First-principles data

When a C atom (in C6H18N3Sn; bonded to 3 H and N; one of 6 alike) of the adsorbed product of the step O-H* + Sn(NMe2)4 → O-Sn(NMe2)3* + HNMe2 on (-111) face of monoclinic-phase HfO2 hydroxylated to 2.3 terminal and 2.3 bridging OH nm⁻² with 2.3 coadsorbed H2O nm⁻² (0.76 nm⁻² coverage) is calculated with r2SCAN on r2SCAN+rVV10 geometries (remark: the product may have lower forms), the initial-state Bader charge of C (no core hole) is 0.43 e, the final-state partial charge on C from Bader analysis, including the charge of the core hole is -0.76 e, the number of electrons gained by the adsorbate on core-hole formation from Bader analysis, which overestimates the charge transfer is 0.13 and the range of initial-state C 1s core-level shifts among like atoms (max − min) is 0.29 eV.